First-principles data

Within MACE-MPA-0 (machine-learned potential), BaSrPb2O6 [I-42m] (remark: doubtful: the cell and its end members may not have kept one structure) is found to have a mixing enthalpy with respect to I4/mcm BaPbO3 and I4/mcm SrPbO3 of 1.988 meV per atom.

Pt2SSe2Te [P3m1] was studied in PET-MAD-S 1.6 (machine-learned potential) (remark: doubtful: it includes the strain energy of another functional's geometry), where its formation enthalpy equals -0.42 eV per atom.

Within r2SCAN, Cs4HFBr2 [P2/m] is found to have an average volume per atom of 38.1 Å^3/atom.

IrRhPt10 [I4/mmm] was studied in PBEsol (remark: without LO-TO splitting), where its top zone-centre optical mode equals 210 cm⁻¹.

Within PBEsol, Ac2AlInTe4 [Pm] is found to have an effective mass of electrons of 0.30 m_e.

δ-WN [P-6m2] (+3.6% shear strain between [1-100] and [11-20]) was studied in HSE06, where its theoretical Eg equals 0.00 eV.

Within HSE06, WAlO4 [C2/m] (+3% shear strain between [100] and [010]) is found to have a lowest optical phonon frequency at Γ (imaginary shown as negative) of 159.8 cm⁻¹.

MgZr2Al [I4/mmm] was studied in PET-MAD-S 1.6 (machine-learned potential), where its elastic stiffness c44 equals 67.20 GPa, its isotropic Poisson ratio (VRH) equals 0.297, its longitudinal sound velocity vl (polycrystalline) equals 5.213 km/s, its speed of sound (shear waves, polycrystal) equals 2.801 km/s and its Debye temperature from elastic wave velocities equals 340.3 K.

Within OFR2, Sc3SbTe2 [Immm] is found to have a density of states within about 0.2 eV of the Fermi energy of 0.642 states/eV per atom.

Within PBEsol, Y3ZrO [Pm-3m] is found to have a formation enthalpy of -1.16 eV per atom.

Within WC, Ir5Pt [Cmmm] (+1% biaxial strain in the (001) plane) is found to have a density of states within about 0.2 eV of the Fermi energy of 1.035 states/eV per atom.

Within LDA, PdNiGa [P4/nmm] is found to have a density of states within about 0.2 eV of the Fermi energy of 0.522 states/eV per atom.